Simulation summary

Calculations on In2GeSiO7 (space group Cm) with DFT (PBEsol) yield a static relative permittivity of 10.9. Calculations on a (100) slab of tetragonal Mg2 N4 Si1 Sn1 (space group I-4, tetragonal) (thickness t = 11.8 Å) with PBE+D3 yield an ionisation energy of 4.98 eV. With PET-OMat-S (machine-learned potential), we obtain for orthorhombic zirconium ruthenium phosphide a formation energy from the elements of -1.14 eV per atom. Calculations on the (010) surface of Na2MnCl4 (space group Pbam) (6.0 Å film) with revPBE yield a total magnetic moment per atom of 0.71 Bohr magnetons per atom. Calculations on P_C in a sheet of carbon (with 2.08% phosphorus) with PW91 (remark: doubtful) yield a workfunction of 4.41 eV. With HSE06@PBE, we obtain for P_S in a sheet of Mo1 S1 Se1 (with 12.5% phosphorus) (remark: doubtful) an ionisation energy of 5.68 eV. Calculations on Va_Si[0] in monoclinic N2 O1 Si1 Ti1 (space group Cc, monoclinic) (30-atom cell, μi = μi(pure element)) with SevenNet-l3i5 (machine-learned potential) yield a formation enthalpy of 9.24 eV. Calculations on a two-dimensional structure of monoclinic antimony sulfide (space group C2/m, monoclinic) (thickness of 2 layers) with PBE+D3(BJ) yield an ionisation energy of 5.85 eV. With DFT (PBEsol), we obtain for tetragonal Ge1 Si2 Sn1 (space group P4/mmm, tetragonal) a V/N of 19.7 Å³/atom. Calculations on a (100) slab of orthorhombic Ge3 Si1 Sn2 (space group Imm2, orthorhombic) (H-capped slab of thickness 8.3 Å) with DFT (PBEsol) yield a distance between the slab's top and bottom atomic planes, not counting H of 6.348 Å and a shortest distance between non-H atoms of 2.391 Å. With PET-OMat-S (machine-learned potential), we obtain for Va_Ti[0] in cubic N4 Ti1 Zr3 (space group Pm-3m, cubic) (32-atom cell, μi = μi(pure element)) a formation enthalpy of 2.10 eV. With MACE-MPA-0 (machine-learned potential), we obtain for a neutral Co vacancy (next to 6 Co, 1 Ge and 6 Si) in Co4GeSi3 (space group R3) (32-atom cell, from the pure elements) a formation enthalpy of 1.48 eV. Calculations on orthorhombic Hf1 N4 Zr3 (space group Fmmm, orthorhombic) with PBE+rVV10L yield a D(E) averaged from about 0.4 eV below to about 0.4 eV above EF of 0.311 states/eV per atom. With DFT (PBEsol), we obtain for Co3Cu3Al2 (space group R-3m) a formation energy from the elements of -0.12 eV per atom. Calculations on tetragonal perovskite SZO with rSCAN yield a calculated electronic band gap of 4.14 eV. Calculations on Va_P[0] (site 1 of 3) in a sheet of silicon phosphide (36-atom supercell) with DFT-LDA yield a calculated largest spacing between adjacent energy levels near the Fermi level of 0.632 eV and a calculated energy of the lowest unoccupied state relative to the highest occupied state of 0.000 eV.